PtAl6 (C2/m); MACE-MPA-0 (machine-learned potential); bulk modulus: 100 GPa
LiCdAs (P6_3mc, hexagonal); PET-OMAD-S (machine-learned potential); bulk modulus: 48 GPa
HgCd3Te4 (I-42m, tetragonal); PET-OMAD-S (machine-learned potential); bulk modulus: 40 GPa
TaWRu4Rh2 (P4/mmm, tetragonal); PET-OMat-S (machine-learned potential); bulk modulus: 272 GPa
Cs2AuH (R-3m, rhombohedral); WC; bulk modulus: 11 GPa
NiB4 (R-3m, rhombohedral); HSE06; bulk modulus: 264 GPa
PbCd5Te3S3 (P1, triclinic); r2SCAN; bulk modulus: 43 GPa
LaPdAuAg (R3m); SevenNet-l3i5 (machine-learned potential); bulk modulus: 83 GPa
YScCu2 (Fm-3m, cubic); PET-OMat-S (machine-learned potential); bulk modulus: 76 GPa
BeCd3TeSe3 (R3m, rhombohedral); PBEsol; bulk modulus: 54 GPa
La2PtPdP2 (P-6m2, hexagonal); HSE06; bulk modulus: 117 GPa
Sr2BrCl3 (P-4m2, tetragonal); PET-OMAD-S (machine-learned potential); bulk modulus: 35 GPa
Cd4SnSe2Te3 (R3m); PET-OMAD-S (machine-learned potential); bulk modulus: 55 GPa
Se4I4BrCl3 (P1); HSE06+D3(BJ); bulk modulus: 10 GPa
Ti2VAlN2 (Imm2, orthorhombic); PET-OMat-S (machine-learned potential); bulk modulus: 165 GPa
Y2CuNi (P4/mmm, tetragonal); PBEsol; bulk modulus: 85 GPa